Relaxed structures from a DFT study of ClF3 adsorbed on W(110), with half a layer of O in threefold hollows (2×1)

They can include metastable forms and reference structures, such as a clean host or a free molecule. Learned potentials proposed many of the starting structures, and made any amorphous part.

A slab (ClF3O8W64), relaxed in r2SCAN+rVV10 with the first 32 atoms held:
76
Lattice="10.9511 0 0 -3.6504 10.3248 0 0 0 29" pbc="T T F"
W 0.913 1.291 5
W 3.65 1.291 5
W 6.388 1.291 5
W 9.126 1.291 5
W 0 3.872 5
W 2.738 3.872 5
W 5.476 3.872 5
W 8.213 3.872 5
W -0.913 6.453 5
W 1.825 6.453 5
W 4.563 6.453 5
W 7.301 6.453 5
W -1.825 9.034 5
W 0.913 9.034 5
W 3.65 9.034 5
W 6.388 9.034 5
W 0 0 7.235
W 2.738 0 7.235
W 5.476 0 7.235
W 8.213 0 7.235
W -0.913 2.581 7.235
W 1.825 2.581 7.235
W 4.563 2.581 7.235
W 7.301 2.581 7.235
W -1.825 5.162 7.235
W 0.913 5.162 7.235
W 3.65 5.162 7.235
W 6.388 5.162 7.235
W -2.738 7.744 7.235
W 0 7.744 7.235
W 2.738 7.744 7.235
W 5.476 7.744 7.235
W 1.812 6.465 9.439
W 0.893 9.047 9.44
W 0.893 1.302 9.485
W 3.627 1.306 9.459
W 6.362 1.302 9.485
W 9.107 1.301 9.462
W -0.013 3.881 9.515
W 2.732 3.874 9.459
W 5.47 3.869 9.501
W 8.205 3.882 9.493
W -0.926 6.467 9.507
W 4.565 6.454 9.486
W 7.291 6.459 9.473
W -1.84 9.041 9.512
W 3.641 9.042 9.48
W 6.382 9.04 9.475
W 5.359 0.101 11.639
W 3.563 5.295 11.611
W 2.635 7.841 11.636
W 10.805 0.131 11.686
W 1.83 2.581 11.724
W 4.493 2.629 11.726
W 7.271 2.589 11.723
W 9.985 2.568 11.723
W 0.948 5.149 11.688
W 6.38 5.171 11.743
W 9.067 5.29 11.696
W 0.032 7.734 11.687
W 5.435 7.739 11.684
W 8.124 7.767 11.733
W -0.922 10.286 11.685
W 4.516 10.316 11.673
O 4.938 6.095 12.85
O 4.067 8.671 12.835
O 1.366 0.899 12.852
O 6.801 0.891 12.852
O 0.431 3.518 12.869
O 5.897 3.501 12.904
O -0.369 6.097 12.86
O -1.33 8.665 12.856
F 7.063 8.89 13.193
F 3.223 2.9 13.346
F 8.704 2.998 13.298
Cl 7.833 5.973 13.739

A slab (ClF3O8W64), relaxed in r2SCAN+rVV10 with the first 32 atoms held:
76
Lattice="10.9511 0 0 -3.6504 10.3248 0 0 0 29" pbc="T T F"
W 0.913 1.291 5
W 3.65 1.291 5
W 6.388 1.291 5
W 9.126 1.291 5
W 0 3.872 5
W 2.738 3.872 5
W 5.476 3.872 5
W 8.213 3.872 5
W -0.913 6.453 5
W 1.825 6.453 5
W 4.563 6.453 5
W 7.301 6.453 5
W -1.825 9.034 5
W 0.913 9.034 5
W 3.65 9.034 5
W 6.388 9.034 5
W 0 0 7.235
W 2.738 0 7.235
W 5.476 0 7.235
W 8.213 0 7.235
W -0.913 2.581 7.235
W 1.825 2.581 7.235
W 4.563 2.581 7.235
W 7.301 2.581 7.235
W -1.825 5.162 7.235
W 0.913 5.162 7.235
W 3.65 5.162 7.235
W 6.388 5.162 7.235
W -2.738 7.744 7.235
W 0 7.744 7.235
W 2.738 7.744 7.235
W 5.476 7.744 7.235
W 0.894 9.047 9.438
W 0.898 1.288 9.483
W 3.627 1.306 9.458
W 6.368 1.313 9.495
W 9.108 1.298 9.451
W -0.017 3.871 9.49
W 2.724 3.877 9.468
W 5.454 3.88 9.5
W 8.198 3.886 9.47
W -0.922 6.46 9.51
W 1.816 6.456 9.458
W 4.565 6.46 9.491
W 7.297 6.464 9.482
W -1.839 9.038 9.516
W 3.64 9.048 9.482
W 6.38 9.047 9.474
W 2.639 7.889 11.621
W 8.192 0.019 11.686
W 5.359 0.087 11.653
W 10.818 0.115 11.698
W 1.816 2.537 11.724
W 4.468 2.624 11.707
W 7.296 2.589 11.706
W 9.962 2.652 11.654
W 0.933 5.148 11.715
W 3.585 5.248 11.672
W 6.365 5.177 11.726
W 9.085 5.22 11.716
W 0.023 7.734 11.687
W 5.428 7.739 11.676
W 8.114 7.793 11.736
W -0.917 10.28 11.688
O 6.784 0.928 12.84
O 4.071 8.693 12.832
O 1.361 0.891 12.863
O 0.406 3.465 12.866
O 5.919 3.484 12.882
O -0.39 6.105 12.864
O 4.972 6.118 12.871
O -1.324 8.661 12.861
F 7.087 8.921 13.23
F 3.204 2.906 13.338
F 2.318 5.501 13.311
Cl 7.832 5.938 13.701

A slab (ClF3O8W64), relaxed in r2SCAN+rVV10 with the first 32 atoms held:
76
Lattice="10.9511 0 0 -3.6504 10.3248 0 0 0 29" pbc="T T F"
W 0.913 1.291 5
W 3.65 1.291 5
W 6.388 1.291 5
W 9.126 1.291 5
W 0 3.872 5
W 2.738 3.872 5
W 5.476 3.872 5
W 8.213 3.872 5
W -0.913 6.453 5
W 1.825 6.453 5
W 4.563 6.453 5
W 7.301 6.453 5
W -1.825 9.034 5
W 0.913 9.034 5
W 3.65 9.034 5
W 6.388 9.034 5
W 0 0 7.235
W 2.738 0 7.235
W 5.476 0 7.235
W 8.213 0 7.235
W -0.913 2.581 7.235
W 1.825 2.581 7.235
W 4.563 2.581 7.235
W 7.301 2.581 7.235
W -1.825 5.162 7.235
W 0.913 5.162 7.235
W 3.65 5.162 7.235
W 6.388 5.162 7.235
W -2.738 7.744 7.235
W 0 7.744 7.235
W 2.738 7.744 7.235
W 5.476 7.744 7.235
W 2.719 3.876 9.442
W 0.897 9.048 9.448
W 0.896 1.317 9.496
W 3.633 1.307 9.454
W 6.37 1.291 9.488
W 9.101 1.303 9.456
W -0.03 3.886 9.501
W 5.472 3.87 9.48
W 8.199 3.885 9.497
W -0.927 6.467 9.499
W 1.816 6.468 9.473
W 4.565 6.457 9.508
W 7.289 6.453 9.475
W 3.635 9.043 9.488
W -1.842 9.052 9.514
W 6.384 9.051 9.48
W 3.567 5.162 11.628
W 2.741 0.004 11.701
W 5.373 0.068 11.652
W 10.797 0.163 11.697
W 1.823 2.571 11.697
W 7.263 2.569 11.719
W 9.952 2.578 11.705
W 4.474 2.707 11.653
W 0.924 5.162 11.718
W 6.379 5.178 11.747
W -1.875 5.325 11.71
W -0.039 7.785 11.663
W 2.588 7.842 11.696
W 5.438 7.761 11.672
W 8.118 7.793 11.721
W 4.503 10.305 11.673
O 1.36 0.94 12.861
O 6.798 0.892 12.856
O 0.442 3.492 12.864
O 5.889 3.484 12.893
O -0.382 6.142 12.873
O 2.358 6.115 12.871
O -1.365 8.701 12.865
O 4.134 8.668 12.862
F 4.979 6.056 13.082
F 7.013 8.877 13.175
F 8.709 3.07 13.291
Cl 7.802 5.933 13.739

A slab (ClF3O8W64), relaxed in r2SCAN+rVV10 with the first 32 atoms held:
76
Lattice="10.9511 0 0 -3.6504 10.3248 0 0 0 29" pbc="T T F"
W 0.913 1.291 5
W 3.65 1.291 5
W 6.388 1.291 5
W 9.126 1.291 5
W 0 3.872 5
W 2.738 3.872 5
W 5.476 3.872 5
W 8.213 3.872 5
W -0.913 6.453 5
W 1.825 6.453 5
W 4.563 6.453 5
W 7.301 6.453 5
W -1.825 9.034 5
W 0.913 9.034 5
W 3.65 9.034 5
W 6.388 9.034 5
W 0 0 7.235
W 2.738 0 7.235
W 5.476 0 7.235
W 8.213 0 7.235
W -0.913 2.581 7.235
W 1.825 2.581 7.235
W 4.563 2.581 7.235
W 7.301 2.581 7.235
W -1.825 5.162 7.235
W 0.913 5.162 7.235
W 3.65 5.162 7.235
W 6.388 5.162 7.235
W -2.738 7.744 7.235
W 0 7.744 7.235
W 2.738 7.744 7.235
W 5.476 7.744 7.235
W 3.634 1.306 9.449
W 8.197 3.879 9.437
W 0.894 1.301 9.511
W 6.379 1.3 9.492
W 9.108 1.306 9.469
W -0.018 3.874 9.487
W 2.711 3.887 9.47
W 5.454 3.885 9.497
W -0.922 6.464 9.488
W 1.813 6.461 9.475
W 4.539 6.456 9.499
W 7.286 6.465 9.458
W -1.837 9.047 9.497
W 0.911 9.043 9.479
W 3.643 9.037 9.509
W 6.376 9.04 9.469
W 9.039 5.238 11.644
W 2.712 0.02 11.676
W 5.346 0.124 11.679
W 10.87 0.081 11.658
W 1.823 2.587 11.71
W 4.453 2.637 11.661
W 7.278 2.574 11.682
W 9.908 2.734 11.682
W 6.411 5.139 11.681
W 0.897 5.171 11.743
W 3.579 5.226 11.701
W 5.461 7.741 11.71
W -0.062 7.753 11.692
W 2.668 7.796 11.733
W 8.13 7.805 11.702
W 4.524 10.303 11.691
O 1.351 0.936 12.843
O 5.875 3.493 12.834
O 6.827 0.949 12.854
O 0.428 3.494 12.88
O -0.549 6.088 12.867
O 5.094 6.051 12.859
O -1.375 8.709 12.868
O 4.12 8.688 12.89
F 9.728 0.99 13.173
F 1.492 8.793 13.188
F 6.876 8.173 13.315
Cl 2.352 5.961 13.707

A slab (ClF3O8W64), relaxed in r2SCAN+rVV10 with the first 32 atoms held:
76
Lattice="10.9511 0 0 -3.6504 10.3248 0 0 0 29" pbc="T T F"
W 0.913 1.291 5
W 3.65 1.291 5
W 6.388 1.291 5
W 9.126 1.291 5
W 0 3.872 5
W 2.738 3.872 5
W 5.476 3.872 5
W 8.213 3.872 5
W -0.913 6.453 5
W 1.825 6.453 5
W 4.563 6.453 5
W 7.301 6.453 5
W -1.825 9.034 5
W 0.913 9.034 5
W 3.65 9.034 5
W 6.388 9.034 5
W 0 0 7.235
W 2.738 0 7.235
W 5.476 0 7.235
W 8.213 0 7.235
W -0.913 2.581 7.235
W 1.825 2.581 7.235
W 4.563 2.581 7.235
W 7.301 2.581 7.235
W -1.825 5.162 7.235
W 0.913 5.162 7.235
W 3.65 5.162 7.235
W 6.388 5.162 7.235
W -2.738 7.744 7.235
W 0 7.744 7.235
W 2.738 7.744 7.235
W 5.476 7.744 7.235
W 9.107 1.303 9.433
W 0.897 1.293 9.482
W 3.63 1.306 9.459
W 6.372 1.303 9.496
W -0.014 3.878 9.479
W 2.718 3.873 9.479
W 5.454 3.869 9.496
W 8.198 3.88 9.452
W -0.924 6.468 9.51
W 1.816 6.462 9.472
W 4.551 6.456 9.504
W 7.292 6.465 9.482
W -1.824 9.043 9.493
W 0.906 9.044 9.454
W 3.652 9.04 9.498
W 6.37 9.037 9.461
W 10.869 0.132 11.611
W 9.959 2.693 11.64
W 5.375 0.062 11.654
W 7.302 2.538 11.685
W 1.833 2.579 11.736
W 4.471 2.612 11.719
W 6.394 5.128 11.7
W 0.885 5.174 11.726
W 9.055 5.172 11.709
W 3.624 5.257 11.664
W -0.021 7.755 11.695
W 2.637 7.844 11.698
W 5.497 7.751 11.737
W 8.123 7.856 11.698
W -0.909 10.301 11.692
W 4.585 10.306 11.699
O 1.339 0.881 12.844
O 6.81 0.897 12.834
O 0.414 3.486 12.881
O 5.942 3.45 12.865
O -0.519 6.124 12.859
O 5.066 6.053 12.862
O -1.372 8.69 12.876
O 4.111 8.708 12.874
F 7.792 5.475 13.311
F 3.216 2.886 13.375
F 6.885 8.036 13.365
Cl 2.347 6.062 13.639

A slab (ClF3O8W64), relaxed in r2SCAN+rVV10 with the first 32 atoms held:
76
Lattice="10.9511 0 0 -3.6504 10.3248 0 0 0 29" pbc="T T F"
W 0.913 1.291 5
W 3.65 1.291 5
W 6.388 1.291 5
W 9.126 1.291 5
W 0 3.872 5
W 2.738 3.872 5
W 5.476 3.872 5
W 8.213 3.872 5
W -0.913 6.453 5
W 1.825 6.453 5
W 4.563 6.453 5
W 7.301 6.453 5
W -1.825 9.034 5
W 0.913 9.034 5
W 3.65 9.034 5
W 6.388 9.034 5
W 0 0 7.235
W 2.738 0 7.235
W 5.476 0 7.235
W 8.213 0 7.235
W -0.913 2.581 7.235
W 1.825 2.581 7.235
W 4.563 2.581 7.235
W 7.301 2.581 7.235
W -1.825 5.162 7.235
W 0.913 5.162 7.235
W 3.65 5.162 7.235
W 6.388 5.162 7.235
W -2.738 7.744 7.235
W 0 7.744 7.235
W 2.738 7.744 7.235
W 5.476 7.744 7.235
W 3.636 1.306 9.449
W 2.721 3.881 9.45
W 0.898 1.305 9.499
W 6.38 1.294 9.493
W 9.111 1.301 9.464
W -0.026 3.886 9.518
W 5.472 3.879 9.487
W 8.203 3.885 9.481
W -0.929 6.469 9.518
W 1.805 6.466 9.454
W 4.553 6.465 9.486
W 7.291 6.468 9.474
W 3.639 9.044 9.498
W 6.375 9.045 9.46
W -1.832 9.051 9.501
W 0.894 9.051 9.455
W 4.464 2.669 11.647
W 3.537 5.247 11.648
W 5.377 0.091 11.654
W 10.854 0.07 11.668
W 1.845 2.553 11.702
W 7.282 2.556 11.701
W 9.961 2.631 11.695
W 0.93 5.138 11.7
W 6.337 5.138 11.677
W 9.022 5.243 11.74
W 0.006 7.717 11.706
W 5.465 7.736 11.7
W 2.628 7.829 11.661
W 8.09 7.816 11.702
W -0.898 10.295 11.707
W 4.577 10.307 11.716
O 1.33 0.902 12.849
O 5.896 3.49 12.846
O 4.97 6.085 12.835
O 4.05 8.658 12.847
O 6.813 0.898 12.86
O 0.478 3.482 12.854
O -0.399 6.085 12.874
O -1.38 8.684 12.859
F 8.866 3.559 13.246
F 8.074 6.345 13.31
Cl 7.111 5.495 15.511
F 6.365 4.873 16.835

A slab (ClF3O8W64), relaxed in r2SCAN+rVV10 with the first 32 atoms held:
76
Lattice="10.9511 0 0 -3.6504 10.3248 0 0 0 29" pbc="T T F"
W 0.913 1.291 5
W 3.65 1.291 5
W 6.388 1.291 5
W 9.126 1.291 5
W 0 3.872 5
W 2.738 3.872 5
W 5.476 3.872 5
W 8.213 3.872 5
W -0.913 6.453 5
W 1.825 6.453 5
W 4.563 6.453 5
W 7.301 6.453 5
W -1.825 9.034 5
W 0.913 9.034 5
W 3.65 9.034 5
W 6.388 9.034 5
W 0 0 7.235
W 2.738 0 7.235
W 5.476 0 7.235
W 8.213 0 7.235
W -0.913 2.581 7.235
W 1.825 2.581 7.235
W 4.563 2.581 7.235
W 7.301 2.581 7.235
W -1.825 5.162 7.235
W 0.913 5.162 7.235
W 3.65 5.162 7.235
W 6.388 5.162 7.235
W -2.738 7.744 7.235
W 0 7.744 7.235
W 2.738 7.744 7.235
W 5.476 7.744 7.235
W 9.109 1.3 9.449
W 0.904 1.301 9.495
W 3.631 1.302 9.455
W 6.38 1.293 9.495
W -0.016 3.892 9.499
W 2.716 3.879 9.454
W 5.461 3.867 9.485
W 8.194 3.883 9.465
W 4.555 6.448 9.491
W -0.929 6.471 9.516
W 1.81 6.465 9.457
W 7.286 6.459 9.486
W -1.83 9.045 9.502
W 0.899 9.048 9.46
W 3.65 9.035 9.498
W 6.373 9.037 9.466
W 10.866 0.116 11.636
W 4.469 2.675 11.647
W 3.571 5.261 11.648
W 5.378 0.077 11.658
W 7.308 2.535 11.698
W 1.845 2.571 11.712
W 9.939 2.672 11.659
W 6.387 5.125 11.729
W 0.918 5.155 11.711
W 9.036 5.181 11.724
W 0.01 7.726 11.714
W 5.49 7.73 11.737
W 2.657 7.826 11.659
W 8.135 7.836 11.692
W -0.892 10.305 11.711
W 4.587 10.304 11.711
O 1.336 0.921 12.842
O 6.811 0.897 12.841
O 5.906 3.438 12.854
O 0.427 3.495 12.851
O 4.974 6.05 12.866
O -0.464 6.089 12.877
O -1.364 8.68 12.876
O 4.071 8.676 12.855
F 7.782 5.465 13.355
F 6.876 8.07 13.38
Cl 6.374 7.24 15.744
F 5.988 6.746 17.265

A slab (ClF3O8W64), relaxed in r2SCAN+rVV10 with the first 32 atoms held:
76
Lattice="10.9511 0 0 -3.6504 10.3248 0 0 0 29" pbc="T T F"
W 0.913 1.291 5
W 3.65 1.291 5
W 6.388 1.291 5
W 9.126 1.291 5
W 0 3.872 5
W 2.738 3.872 5
W 5.476 3.872 5
W 8.213 3.872 5
W -0.913 6.453 5
W 1.825 6.453 5
W 4.563 6.453 5
W 7.301 6.453 5
W -1.825 9.034 5
W 0.913 9.034 5
W 3.65 9.034 5
W 6.388 9.034 5
W 0 0 7.235
W 2.738 0 7.235
W 5.476 0 7.235
W 8.213 0 7.235
W -0.913 2.581 7.235
W 1.825 2.581 7.235
W 4.563 2.581 7.235
W 7.301 2.581 7.235
W -1.825 5.162 7.235
W 0.913 5.162 7.235
W 3.65 5.162 7.235
W 6.388 5.162 7.235
W -2.738 7.744 7.235
W 0 7.744 7.235
W 2.738 7.744 7.235
W 5.476 7.744 7.235
W 2.715 3.884 9.436
W 1.808 6.467 9.444
W 0.897 9.048 9.447
W 0.901 1.303 9.508
W 3.647 1.299 9.471
W 6.39 1.292 9.504
W 9.119 1.295 9.479
W -0.012 3.884 9.516
W 5.466 3.88 9.483
W 8.214 3.887 9.477
W -0.925 6.473 9.492
W 4.548 6.456 9.48
W 7.278 6.46 9.455
W -1.854 9.041 9.505
W 3.635 9.042 9.485
W 6.374 9.045 9.495
W 4.452 2.744 11.631
W 3.55 5.252 11.639
W 2.645 7.866 11.638
W 5.394 0.007 11.714
W 8.19 0.019 11.742
W -0.045 0.136 11.715
W 1.845 2.583 11.686
W 7.249 2.564 11.673
W 9.95 2.621 11.737
W 0.93 5.144 11.697
W 6.356 5.16 11.679
W 8.982 5.287 11.698
W -0.002 7.716 11.679
W 5.447 7.732 11.72
W 8.135 7.731 11.701
W -0.903 10.31 11.705
O 5.907 3.513 12.837
O 1.443 0.95 12.878
O 6.77 0.951 12.866
O 0.504 3.518 12.861
O -0.444 6.097 12.851
O 4.974 6.055 12.855
O -1.384 8.622 12.852
O 4.054 8.642 12.882
F 8.944 3.776 13.216
F 4.148 0.379 13.319
F 6.897 8.262 13.287
Cl 9.629 0.804 13.721

A slab (ClF3O8W64), relaxed in rev-vdW-DF2 with the first 32 atoms held:
76
Lattice="10.9873 0 0 -3.6624 10.3589 0 0 0 29.0957" pbc="T T F"
W 0.916 1.295 5.017
W 3.662 1.295 5.017
W 6.409 1.295 5.017
W 9.156 1.295 5.017
W 0 3.885 5.017
W 2.747 3.885 5.017
W 5.494 3.885 5.017
W 8.24 3.885 5.017
W -0.916 6.474 5.017
W 1.831 6.474 5.017
W 4.578 6.474 5.017
W 7.325 6.474 5.017
W -1.831 9.064 5.017
W 0.916 9.064 5.017
W 3.662 9.064 5.017
W 6.409 9.064 5.017
W 0 0 7.259
W 2.747 0 7.259
W 5.494 0 7.259
W 8.24 0 7.259
W -0.916 2.59 7.259
W 1.831 2.59 7.259
W 4.578 2.59 7.259
W 7.325 2.59 7.259
W -1.831 5.179 7.259
W 0.916 5.179 7.259
W 3.662 5.179 7.259
W 6.409 5.179 7.259
W -2.747 7.77 7.259
W 0 7.77 7.259
W 2.747 7.77 7.259
W 5.494 7.77 7.259
W 0.905 1.309 9.531
W 3.659 1.304 9.498
W 6.413 1.294 9.532
W 9.149 1.3 9.506
W -0.015 3.896 9.546
W 2.723 3.898 9.463
W 5.486 3.891 9.51
W 8.242 3.901 9.505
W -0.933 6.497 9.525
W 1.811 6.49 9.473
W 4.563 6.476 9.511
W 7.302 6.483 9.487
W -1.859 9.071 9.535
W 0.899 9.08 9.476
W 3.647 9.07 9.517
W 6.395 9.072 9.523
W -0.039 0.136 11.727
W 1.849 2.593 11.715
W 7.272 2.569 11.705
W 4.463 2.753 11.661
W 0.925 5.164 11.729
W 6.372 5.17 11.713
W 3.555 5.275 11.675
W 9.007 5.3 11.739
W -0.009 7.744 11.713
W 2.65 7.893 11.677
W -0.904 10.349 11.741
W 5.414 0.013 11.753
W 8.221 0.017 11.778
W 9.98 2.641 11.78
W 5.468 7.759 11.763
W 8.153 7.758 11.756
O 1.446 0.955 12.913
O 6.802 0.955 12.91
O 0.513 3.532 12.905
O 5.921 3.519 12.878
O -0.442 6.125 12.895
O 4.981 6.068 12.896
O -1.39 8.657 12.898
O 4.063 8.669 12.928
F 8.991 3.803 13.289
F 4.168 0.343 13.382
F 6.897 8.149 13.385
Cl 9.671 0.765 13.759

A slab (ClF3O8W64), relaxed in vdW-DF2 with the first 32 atoms held:
76
Lattice="11.2424 0 0 -3.7475 10.5994 0 0 0 29.7714" pbc="T T F"
W 0.937 1.325 5.133
W 3.747 1.325 5.133
W 6.558 1.325 5.133
W 9.369 1.325 5.133
W 0 3.975 5.133
W 2.811 3.975 5.133
W 5.622 3.975 5.133
W 8.431 3.975 5.133
W -0.937 6.625 5.133
W 1.873 6.625 5.133
W 4.684 6.625 5.133
W 7.495 6.625 5.133
W -1.874 9.274 5.133
W 0.937 9.274 5.133
W 3.747 9.274 5.133
W 6.558 9.274 5.133
W 0 0 7.428
W 2.811 0 7.428
W 5.622 0 7.428
W 8.431 0 7.428
W -0.937 2.65 7.428
W 1.873 2.65 7.428
W 4.684 2.65 7.428
W 7.495 2.65 7.428
W -1.874 5.299 7.428
W 0.937 5.299 7.428
W 3.747 5.299 7.428
W 6.558 5.299 7.428
W -2.811 7.95 7.428
W 0 7.95 7.428
W 2.811 7.95 7.428
W 5.622 7.95 7.428
W 3.748 1.334 9.721
W 9.362 1.323 9.725
W 2.788 3.989 9.678
W 5.616 3.982 9.729
W 8.435 3.993 9.726
W 1.852 6.638 9.694
W 4.672 6.627 9.733
W 7.473 6.632 9.707
W 0.921 9.291 9.696
W 3.732 9.281 9.744
W 0.934 1.34 9.751
W 6.569 1.321 9.76
W -0.015 3.984 9.773
W -0.955 6.652 9.751
W -1.904 9.287 9.767
W 6.546 9.285 9.755
W 4.562 2.823 11.929
W 3.631 5.386 11.941
W 2.702 8.078 11.944
W 11.181 0.17 12.022
W 1.92 2.649 11.986
W 7.461 2.602 11.971
W 10.222 2.69 12.027
W 0.972 5.285 12.005
W 6.536 5.274 11.983
W 9.201 5.442 12.017
W 0.006 7.922 11.988
W 5.604 7.918 12.036
W 8.337 7.916 12.037
W -0.913 10.585 12.015
W 1.788 10.595 12.033
W 8.441 0.003 12.068
O 6.074 3.58 13.148
O 1.49 0.982 13.196
O 6.966 0.961 13.188
O 0.53 3.603 13.162
O 5.093 6.178 13.169
O -0.435 6.263 13.173
O -1.429 8.849 13.171
O 4.15 8.84 13.203
F 9.236 3.885 13.573
F 4.282 0.327 13.706
F 7.066 8.264 13.704
Cl 9.896 0.6 14.186
